PBE predicts that the ordered Cd0.5Zn0.5Se0.5Te0.5(11-20) surface [#156] (4.3 Å film) has a mean distance to the nearest neighbour of 2.517 Å, a distance between the film's outermost nuclei of 3.088 Å and a shortest distance between two atoms of 2.408 Å.
PBE+D3(BJ) gives a sheet of Li2TeO3 [C2/c] (2 layers) a mean distance to the nearest neighbour of 1.902 Å, a height between the outermost atoms of 10.88 Å and a mean spacing of the layers of 6.498 Å.
PBEsol gives a (001)-oriented film of barium monosilicide (about 10 Å thick, with Ca for the outermost Ba) a mean distance to the nearest neighbour of 2.824 Å, a height between the outermost atoms of 8.292 Å and a distance from a replaced site to the nearest atom of the rest of the film of 3.126 Å.
PBE gives the tetragonal diplatinum silicide(100) surface (6.0 Å film) a mean distance to the nearest neighbour of 2.441 Å, a distance between the film's outermost nuclei of 3.932 Å and a shortest distance between two atoms of 2.432 Å.